RPBE//r2SCAN+rVV10 run on otherwise clean Si(001)-2×1, reaction BCl* → B* + Cl* (decomposition of an adsorbed fragment; the group's Cl moves to a surface Si atom that is bonded to its site) bridging neighbouring atoms of two dimers in one row (Si and Si), 2.36 nm² cell (remark: not checked against measurements; a state with two lone dangling bonds may have a lower, spin-polarized form; the surface rearranged as it relaxed) finished: reaction energy ΔE = -0.06 eV
r2SCAN+rVV10 run on 2×1-reconstructed Si(001) with rebonded SB steps, otherwise H-terminated, reaction Br* + H* → HBr(g) (recombinative desorption) at the two atoms of the upper terrace's last dimer (Ge-Br and Ge-H), periodic surface cell, 4.73 nm² (remark: not checked against measurements) finished: reaction energy to the separated products = 2.35 eV, ΔE_rxn (adsorbed products, before desorption) = 2.05 eV, desorption energy E_des (gaseous product) = 0.30 eV
RPBE//rev-vdW-DF2 run on CH3C(O)2CHC(CH3)O + O → CH3C(O)2CHC(CH2)O + OH reaction with all species adsorbed on Mo(110) (remark: not checked against measurements) finished: reaction energy relative to isolated adsorbed species, without coadsorbate interactions = 0.67 eV
RPBE//r2SCAN+rVV10 run on hydroxylated (101) face of α-cristobalite (SiO2) bearing 4.9 Q³ silanols per nm², etch step (*O)3Zr(OH) + HF(g) → (*O)3ZrF + H2O(g) (HF replacing OH; Zr in place of the reacting Si atom), supercell cross-section 1.63 nm² (remark: not checked against measurements) finished: ΔE_rxn with reactants and products at infinite separation = -0.69 eV, final-state energy relative to the separated reactants (products still adsorbed) = -1.05 eV, desorption energy E_des of the volatile product = 0.36 eV
r2SCAN+rVV10 run on bare Ru(0001), reaction C4H9S* + NH3 → BuSH + NH2* at a full inhibitor layer of butanethiol (bound by BuSH → C4H9S* + ½ H2; 5.7 per nm²), 1.57 nm² cell (remark: this method missed its lab check on layers' densities and losses) finished: energy of the adsorbed products relative to the separated reactants = 0.87 eV, reaction energy between isolated reactants and isolated products = 1.81 eV, desorption energy E_des of the gas-phase product = 0.94 eV
rev-vdW-DF2 run on the reaction SiF2* → SiF* + F* on W(110) (remark: not checked against measurements) finished: reaction energy relative to isolated adsorbed species, without coadsorbate interactions = -0.40 eV
r2SCAN+rVV10//rev-vdW-DF2 run on *CHOH → *HCO + *H on the Al/Ir-terminated IrAl(110) facet (remark: not checked against measurements) finished: reaction energy relative to isolated adsorbed species, without coadsorbate interactions = -0.65 eV
rev-vdW-DF2 run on the reaction cyclo[CH2CH2CH2CHCH]* → cyclo[CH2CH2CHCHCH]* + H* on Sc/Si-terminated ScSi(010) (axes c < a < b) (remark: not checked against measurements; the program warned about an electronic state) finished: reaction energy relative to isolated adsorbed species, without coadsorbate interactions = -0.22 eV
rev-vdW-DF2//r2SCAN+rVV10 run on a-HfO2 slab with 6.7 surface OH per nm², reaction O-H* + PH2(tBu) → O-PH(tBu)* + H2 (PH2(tBu) = (tert-butyl)phosphine), simulation cell cross-section 1.19 nm² (remark: not checked against measurements; one patch of a glass that a learned potential made; other bonds change too; the gaseous product is hardly bound there) finished: energy of the adsorbed products relative to the separated reactants = 0.71 eV
rev-vdW-DF2 run on reaction Co(acac)3* → Co(CH3C(O)CHC(CH2)O)(acac)2* + H* on Si-terminated CoSi2(111), acac: acetylacetonate (remark: this method puts whole depositions too far uphill) finished: reaction energy relative to isolated adsorbed species, without coadsorbate interactions = -0.97 eV
optB88-vdW//r2SCAN+rVV10 run on a-Al2O3 slab with 7.2 surface OH per nm², reaction O-H* + SnCl4 → O-SnCl3* + HCl, simulation cell cross-section 1.11 nm² (remark: not checked against measurements; one patch of a glass that a learned potential made; other bonds change too; the slab has a lower form) finished: reaction energy between isolated reactants and isolated products = -0.26 eV
RPBE//rev-vdW-DF2 run on reaction Ni(tmeda)Cl2* + SiI3* → Ni(tmeda)Cl* + SiClI3* on Ni-terminated δ-Ni2Si(100) (axes b < a < c), tmeda: tetramethylethylenediamine (remark: this method puts whole depositions too far uphill) finished: reaction energy relative to isolated adsorbed species, without coadsorbate interactions = 0.34 eV
r2SCAN+rVV10//rev-vdW-DF2 run on reaction ZrI4* + Si* → ZrI3* + SiI* on Si-terminated ZrSi2(021) (axes c < a < b) (remark: this method puts whole depositions too far uphill) finished: reaction energy relative to isolated adsorbed species, without coadsorbate interactions = -0.34 eV
r2SCAN+rVV10//rev-vdW-DF2 run on the reaction OSiO* → SiO* + O* on Si-terminated tetragonal MoSi2(112) (remark: not checked against measurements; the surface itself rearranges) finished: reaction energy relative to isolated adsorbed species, without coadsorbate interactions = 0.82 eV
optB88-vdW//rev-vdW-DF2 run on Zn(C2H5)F* dissociation to Zn(C2H5)* + F* at the (111) surface of iridium (remark: this method puts whole depositions too far uphill) finished: reaction energy relative to isolated adsorbed species, without coadsorbate interactions = 0.21 eV
rev-vdW-DF2 run on surface reaction Ti(CH3C(CH2)CH3)Cl3(ads) → TiCl3(ads) + CH3C(CH2)CH3(ads) on Al-terminated Al3Ti(110) (remark: this method puts whole depositions too far uphill) finished: reaction energy relative to isolated adsorbed species, without coadsorbate interactions = 0.19 eV
r2SCAN+rVV10//rev-vdW-DF2 run on reaction Al(CH3CH(CH2)CH3)(Me-amd)* → Al(Me-amd)* + CH3CH(CH2)CH3* on Al-terminated RuAl(100), Me-amd: N,N'-dimethylacetamidinate (remark: this method puts whole depositions too far uphill) finished: reaction energy relative to isolated adsorbed species, without coadsorbate interactions = 0.56 eV
r2SCAN+rVV10//rev-vdW-DF2 run on the reaction CH3C(O)O* → CH2C(O)O* + H* on Rh(211) (remark: not checked against measurements; the slab's lower magnetic state isn't used) finished: reaction energy relative to isolated adsorbed species, without coadsorbate interactions = 0.16 eV
r2SCAN+rVV10 run on amorphous sp²-bonded BN, reaction B-N + NH3 → B-NH2 + H-N of one molecule with one B-N bond, at one 1.51 Å bond picked for a low transition state and for a low product, with the attacked B bonded to 3 N, and the leaving N to 3 B at angles of 105° and 135° to the bond (remark: this method missed its lab check on reaction energies; the glass is a bond-switching model) finished: ΔEr with respect to the isolated gas molecule and the empty glass host (exothermic if < 0) = -2.81 eV
r2SCAN+rVV10 run on hydroxylated m-ZrO2(-111) surface (4.5 bridging OH/nm²), reaction MoOF4 → MoOF3* + F*, simulation cell cross-section 1.33 nm² (remark: not checked against measurements) finished: energy of the adsorbed products relative to the separated reactants = -1.77 eV
rev-vdW-DF2 run on the reaction CHCHCCCHCH* → CHCHCCCH* + CH* on Si-terminated IrSi(011) (axes b < a < c) (remark: not checked against measurements) finished: reaction energy relative to isolated adsorbed species, without coadsorbate interactions = 1.21 eV
rev-vdW-DF2 run on the reaction Ti(NH)* → TiN* + H* on N/Ti-terminated TiN(100) (remark: this method puts whole depositions too far uphill) finished: reaction energy relative to isolated adsorbed species, without coadsorbate interactions = 0.61 eV
r2SCAN+rVV10//rev-vdW-DF2 run on the reaction TaBr2* → TaBr* + Br* on Si-terminated TaSi2(10-12) (remark: this method puts whole depositions too far uphill) finished: reaction energy relative to isolated adsorbed species, without coadsorbate interactions = -0.19 eV
rev-vdW-DF2//r2SCAN+rVV10 run on model native oxide of Cu: Cu2O(100), bridging OH coverage 5.6 per nm², reaction O-H* + HfCp2Cl2 → O-Hf(C5H5)Cl2* + CpH (HfCp2Cl2 = dichlorobis(cyclopentadienyl)hafnium), simulation cell cross-section 1.43 nm² (remark: not checked against measurements) finished: energy of the adsorbed products relative to the separated reactants = -0.42 eV, reaction energy between isolated reactants and isolated products = -0.59 eV, net reaction energy with reactants and products at infinite separation and the surface annealed = -0.81 eV
rev-vdW-DF2//r2SCAN+rVV10 run on bare Cu(111), reaction [C4H4N]* + HfCl4 → Cl* + [C4H4N]HfCl3* at a full inhibitor layer of pyrrole (bound by pyrrole → C4H4N* + ½ H2; 4.0 per nm²), 1.48 nm² cell (remark: not checked against measurements) finished: energy of the adsorbed products relative to the separated reactants = -1.79 eV
optB88-vdW//rev-vdW-DF2 run on the reaction SiClF* → SiF* + Cl* on Ni/Si-terminated NiSi(111) (remark: not checked against measurements) finished: reaction energy relative to isolated adsorbed species, without coadsorbate interactions = -0.63 eV
rev-vdW-DF2 run on the reaction acac* + O* → CH3C(O)CHC(CH2)O* + OH* on Co(0001), acac: acetylacetonate (remark: not checked against measurements) finished: reaction energy relative to isolated adsorbed species, without coadsorbate interactions = 0.19 eV
r2SCAN+rVV10 run on GaN(10-10) surface with one OH on every surface Ga atom and one H on every surface N atom, etch step *NH + HBr(g) → Br (held as an anion, near the surface but with no covalent bond to it) + *NH-H (HBr splitting its H-Br bond), supercell cross-section 0.99 nm² (remark: not checked against measurements; other bonds change too) finished: product energy relative to the separated reactants = -1.12 eV
rev-vdW-DF2//r2SCAN+rVV10 run on bare C54-phase TiSi2(001), reaction Hf(NMe2)4 → C8H23HfN4* + H* (by C-H scission; Hf(NMe2)4 = tetrakis(dimethylamido)hafnium) at a full inhibitor layer of pyridine (bound by pyridine → C5H4N* + H*; 3.8 per nm²), less one molecule per cell,, simulation cell cross-section 1.57 nm² (remark: not checked against measurements; the slab has a lower form) finished: energy of the adsorbed products relative to the separated reactants = 0.00 eV
optB88-vdW//rev-vdW-DF2 run on dissociation of adsorbed SiH2Cl into adsorbed SiH2 and an adsorbed Cl atom on Si-terminated MnP-type RhSi(011) (axes b < a < c) (remark: not checked against measurements) finished: reaction energy relative to isolated adsorbed species, without coadsorbate interactions = -0.20 eV
r2SCAN+rVV10 run on amorphous Si3N4 with 4.3 NH2 and 4.3 NH per 100 Å² of surface, reaction N-H* + Ru(tmm)(CO)3 → N-Ru(CO)3(tmm·H)* (Ru(tmm)(CO)3 = tricarbonyl(trimethylenemethane)ruthenium), simulation cell cross-section 1.16 nm² (remark: not checked against measurements; its edge-sharing tetrahedra may be unusually reactive; one patch of a glass that a learned potential made; the reference surface relaxed to a lower form; the slab has a lower form) finished: energy of the adsorbed products relative to the separated reactants = -0.34 eV
r2SCAN+rVV10//rev-vdW-DF2 run on the reaction N2H4* + Cl* → NH2NH* + HCl* on Mo/N-terminated β-Mo2N(001) (remark: not checked against measurements) finished: reaction energy relative to isolated adsorbed species, without coadsorbate interactions = 1.43 eV